{"compound": "Cmc21 WP2(010) on I-42d CuGaS2(101)", "method": "r2SCAN+rVV10", "closest atomic contact across the interface [angstrom]": 2.17, "dipole potential step across the interface [eV]": 0.26}
{"compound": "TaPd2 on ZnO(10-10)", "method": "DFT (r2SCAN)", "γ_int [J/m^2]": 0.85}